DFT results

formula & system & functional & chromium–oxygen distance for the 3 closest oxygen neighbors [angstrom] & force constant k of the Cr–O stretch (3 nearest O atoms) [eV/Å²] & distance between Cr and its 4th closest O neighbour [angstrom] & bond-stretching force constant k between Cr and its 4th closest O atom [eV/Å²] & Cr–O distance (5th to 6th nearest O atoms) [angstrom] & bond-stretching force constant k between Cr and its 5th through 6th closest O atoms [eV/Å²] \\
\hline
beta-Ga2O3 & chromium substituting for gallium, octahedral Ga site, neutral, 3 unpaired electrons & r2SCAN & 1.97 & 6.8 & 2.00 & 5.2 & 2.04 & 3.6 \\